Simulation summary

According to rev-vdW-DF2, atomic H on the Cu(100) surface (the most weakly bound atom of an adsorbed layer of 15.4 H atoms/nm² (9 per cell), with the others left on the surface, most stable site) has a largest displacement of a host atom (in the cell, from all its H atoms together) of 0.21 Å and a strain energy of the host lattice (in the cell, from all its H atoms together) of 0.55 eV. At the rev-vdW-DF2 level, O absorbed interstitially just under the Si-terminated ZrSi2(021) surface (axes c < a < b, the most weakly bound atom of an adsorbed layer of 4.9 O atoms/nm² (3 per cell), with the others left on the surface, most stable site 2.58 to 5.16 Å deep) shows a largest displacement of a host atom (in the cell, from all its O atoms together) of 0.71 Å and a strain energy of the host lattice (in the cell, from all its O atoms together) of 1.90 eV. According to rev-vdW-DF2, subsurface interstitial S under the Ni/Si-terminated NiSi(010) surface (axes b < a < c, 1.7 S atoms/nm², most stable site 2.15 to 4.3 Å deep) (remark: metastable, as a structure with a displaced host atom lies over 1 eV lower) has a largest displacement of a host atom of 1.18 Å and a strain energy of the host lattice of 3.55 eV. According to rev-vdW-DF2, the activated complex for nitrogen diffusion into the aluminum-terminated (100) face of RuAl (weakest-bound atom of a 5.6 atoms/nm² N adlayer (4 per supercell), between its preferred adsorption site and its preferred subsurface site in the top 2.15 Å, others still adsorbed) (remark: the saddle leads to a state with another adatom moved) has a largest displacement of a host atom (in the cell, from all its N atoms together) of 1.32 Å and a strain energy of the host lattice (in the cell, from all its N atoms together) of 4.05 eV. According to rev-vdW-DF2, the atomic F adsorbate on the Al-terminated NiAl (100) facet (1.5 fluorine atoms per square nanometre, energetically most favourable site) has a largest displacement of a host atom of 0.18 Å and a strain energy of the host lattice of 0.10 eV.